Calculated properties

Task: estimate the HSE06 on r2SCAN geometries result for an O atom (bonded to 1 In, 1 Ga and 2 Zn; 3.52 Å from the defect) at an O vacancy holding one H (charge -1; as H on metal; the missing O was bonded to 2 In, 1 Ga and 1 Zn; nearest metals Zn at 1.6 Å, In at 2.0 Å, In at 2.7 Å, Ga at 3.3 Å and Zn at 3.4 Å) in amorphous InGaZnO4 of low density (5.53 g/cm³) (remark: such values missed their lab check; a learned potential made the glass; metals trap two of the electrons, and in HSE06 such forms are almost never as stable as charge +1; includes a lasting rearrangement of the glass; the sign means little, as η is near 1).
Answer: ¹⁷O C_Q -2.50 MHz